formula  space group  case  theory  remark  result
InAlAu<sub>2</sub>Ti<sub>2</sub>  P-4m2, no. 115  -  MS1  -  hole mass (harmonic mean over directions) 1.313 m_e
Ta<sub>2</sub>PbKO<sub>6</sub>  Fm-3m, no. 225  -  DFT (PBEsol)  without LO-TO splitting  highest zone-center phonon frequency 839 cm⁻¹
In<sub>5</sub>Lu<sub>3</sub>  Cmmm, no. 65  -  r2SCAN meta-GGA  -  density of states within about 0.2 eV of the Fermi level 0.442 states/eV per atom; shear modulus (Hill average) 34.01 GPa; Young's modulus (Hill average) 86.79 GPa; Poisson's ratio (Hill average) 0.276; longitudinal speed of sound in a polycrystal 3.417 km/s; transverse speed of sound in a polycrystal 1.901 km/s
bismuth dioxide (BiO<sub>2</sub>)  C2/c, no. 15  -1.5% isotropic strain within the (100) plane  r2SCAN meta-GGA  -  mean electron effective mass 0.68 electron masses
ZnRbCO<sub>3</sub>F  P-6m2, no. 187  -  r2SCAN+D3(BJ)  doubtful: it includes the strain energy of another functional's geometry  formation energy -1.82 eV per atom
RuCoCuAl  P4mm  -  DFT (PBEsol)  -  elastic constant C12 181.8 GPa; elastic constant C13 180.5 GPa; elastic constant C33 271.8 GPa; elastic constant C44 151.1 GPa; largest spin moment on one atom 1.063 μB; Poisson's ratio (Hill average) 0.319
Pb<sub>13</sub>Sn<sub>2</sub>Si  P3m1, no. 156  -  r2SCAN+rVV10  -  density of states within about 0.4 eV of the Fermi level 0.290 states/eV per atom
Ag<sub>4</sub>TiMg  Cmmm, no. 65  -  HSE12  without LO-TO splitting  highest zone-center phonon frequency 249 cm⁻¹